Simulation summary

When a (1 1 0)-oriented Y2PdAg surface (#123) (19.8 Å thick film) is calculated with HSE06 (remark: doubtful), the density of states N(E) averaged over approximately EF ± 0.2 eV is 0.578 states/eV per atom.
When a (1 1 0)-oriented MoPt2 surface (#71) (13.5 Å thick film) is calculated with HSE06, the density of states N(E) averaged over approximately EF ± 0.2 eV is 0.543 states/eV per atom.
When SrMg2Ag (#63) is calculated with WC, the density of states N(E) averaged over approximately EF ± 0.2 eV is 0.590 states/eV per atom.
When Ta4In (C2/m) is calculated with OFR2, the density of states N(E) averaged over approximately EF ± 0.2 eV is 0.906 states/eV per atom.
When a (1 0 0)-oriented LaTaGe surface (#129) (4.0 Å thick film) is calculated with BEEF-vdW, the density of states N(E) averaged over approximately EF ± 0.2 eV is 1.085 states/eV per atom.
When a (1 1 0)-oriented TiRhCu surface (#107) (11.1 Å thick film) is calculated with PBEsol, the density of states N(E) averaged over approximately EF ± 0.2 eV is 0.767 states/eV per atom.
We ran HSE12s on a (10-10)-oriented RuB surface (#194) (4.9 Å thick film) and found that its density of states N(E) averaged over approximately EF ± 0.2 eV is 0.428 states/eV per atom.
We ran PBEsol on a (0 1 0)-oriented CoCrP2 surface (#11) (6.1 Å thick film) and found that its density of states N(E) averaged over approximately EF ± 0.2 eV is 0.864 states/eV per atom, its spin polarisation of the electronic states near the Fermi level is 11.43 % and its largest local magnetic moment (spin contribution) is 1.443 μB.